Simulation summary

## Ca2Pt4ZnSn3 (space group P-4m2, no. 115), neutral Ca monovacancy (VCa), 30-atom cell
r²SCAN results
average outward movement of the atoms coordinating the defect site: -0.009 angstrom
maximum host-atom displacement: 0.170 angstrom

## TiVInC (space group P63mc, no. 186), neutral In monovacancy (v(In)), 32-atom cell
r²SCAN results
average outward movement of the atoms coordinating the defect site: 0.000 angstrom
maximum host-atom displacement: 0.027 angstrom